First-principles data

At the PBEsol ΔSCF on r²SCAN+rVV10 geometries level, an N atom (in C9H24HfN3; bonded to 2 C and Hf) of reacted Hf(NEtMe)4 (split into C9H24HfN3 (on Al and N) and C3H8N (on Al)) on bare AlN(10-10) (coverage 0.59 per nm²) (remark: its lab check passed, but had no case like this; other products may be lower) shows a N 1s core-level binding energy (CLBE, from the surface's pre-adsorption vacuum level, aligned to one measured peak) of 403.08 eV and a N 1s relative binding energy (substrate line set to zero) of 1.73 eV.

At the PBEsol ΔSCF on r²SCAN+rVV10 geometries level, an N atom (in C6H16HfN2; bonded to 2 C and Hf; one of 2 alike) of the adsorbed product of the step O-H* + O-Hf(NEtMe)3* → (O)2Hf(NEtMe)2* + HNEtMe (earlier: Hf(NEtMe)4 binds at O-H and loses NEtMe as HNEtMe) on OH-terminated amorphous HfO2 (6.7 OH nm⁻²) (areal coverage of 0.84 per square nanometer) (remark: its lab check passed, but had no case like this; one small patch, and a learned potential made the glass; the product may have lower forms) shows a N 1s core-level binding energy (CLBE, from the surface's pre-adsorption vacuum level, aligned to one measured peak) of 401.96 eV.

At the RPBE ΔSCF on r²SCAN+rVV10 geometries level, a surface N atom (bonded to 4 Ta, and to Si of the adsorbate; 0.6 Å below the adsorbate-free surface's top heavy atom) beside reacted SiCl2 (split into ClSi (on N and Ta) and Cl (on Ta)) on TaN(100) (cubic, clean, distorted) (areal coverage of 0.65 per square nanometer) (remark: its lab check passed, but had no case like this; the thin slab distorts; the surface is metastable, as it has a lower form; includes a rearrangement of the slab; the slab is probably too thin, so it may be 0.4 eV off; other products may be lower) shows a N 1s core-level binding energy relative to E_F (calibrated against one experimental peak) of 396.97 eV and a N 1s relative binding energy (substrate line set to zero) of -1.48 eV.

According to RPBE ΔSCF on r²SCAN+rVV10 geometries, a surface N atom (bonded to H and 3 Ti, and to Al of the adsorbate; donating an H bond to N; 0.2 Å above the adsorbate-free surface's top heavy atom) beside intact adsorbed AlMe3 on TiN(111) with NH adsorbed at 100% of the lattice positions that the next N atoms would occupy (areal coverage of 1.08 per square nanometer) (remark: its lab check passed, but had no case like this; an idealized termination) has a N 1s core-level binding energy relative to E_F (calibrated against one experimental peak) of 396.89 eV and a N 1s relative binding energy (substrate line set to zero) of -0.33 eV.

At the r²SCAN ΔSCF on r²SCAN+rVV10 geometries level, a surface N atom (bonded to 2 Si, and to C of the adsorbate; 0.2 Å below the adsorbate-free surface's top heavy atom) beside reacted dicobalt hexacarbonyl tert-butylacetylene (split into C12H9Co2O6 (on N and Si) and H (on N)) on pristine β-Si3N4(0001) (areal coverage of 0.67 per square nanometer) (remark: its lab check passed, but had no case like this; the surface is metastable, as it has a lower form; other products may be lower) shows a N 1s core-level binding energy (CLBE, from the surface's pre-adsorption vacuum level, aligned to one measured peak) of 404.03 eV, a N 1s relative binding energy (substrate line set to zero) of 1.40 eV, a ΔBE_initial(N 1s) vs. substrate peak of 1.56 eV and a final-state (screening) contribution to the N 1s binding energy shift from the substrate line of -0.16 eV.

According to PBEsol ΔSCF on r²SCAN+rVV10 geometries, an N atom (in C4H13N2OSn; bonded to 2 C and Sn, and to Ga of the surface) of the adsorbed product of the step O-Sn(NMe2)3* + H2O → O-Sn(NMe2)2(OH)* + HNMe2 (earlier: Sn(NMe2)4 binds at O-H and loses NMe2 as HNMe2) on OH-terminated β-Ga2O3(010) with 5.8 terminal and 5.8 bridging hydroxyls per nm² (areal coverage of 0.73 per square nanometer) (remark: its lab check passed, but had no case like this; the product may have lower forms) has a N 1s core-level binding energy (CLBE, from the surface's pre-adsorption vacuum level, aligned to one measured peak) of 403.90 eV.

At the PBEsol ΔSCF on r²SCAN+rVV10 geometries level, an N atom (bonded to 2 C and Hf; one of 2 alike) of intact adsorbed HfCp(NMe2)3 on hydroxylated anatase TiO2(001), with 4.7 terminal OH per nm² (coverage 0.78 per nm²) (remark: its lab check passed, but had no case like this; the real surface's full reconstruction is left out; at best metastable, as a reacted form is lower) shows a N 1s core-level binding energy (CLBE, from the surface's pre-adsorption vacuum level, aligned to one measured peak) of 403.10 eV.

At the PBEsol ΔSCF on r²SCAN+rVV10 geometries level, an N atom (in C9H24N3O3Zr; bonded to 2 C and Zr; one of 3 alike) of the adsorbed product of the step O-Zr(NEtMe)3* + O3 → O-Zr(NEtMe)2(NMeCHMe-OOOH)* (earlier: Zr(NEtMe)4 binds at O-H and loses NEtMe as HNEtMe) on silanol-terminated SiO2 (α-cristobalite, (101) face) with 4.9 single ≡Si–OH sites per nm² (areal coverage of 0.61 per square nanometer) (remark: its lab check passed, but had no case like this; the product may have lower forms) shows a N 1s core-level binding energy (CLBE, from the surface's pre-adsorption vacuum level, aligned to one measured peak) of 403.00 eV.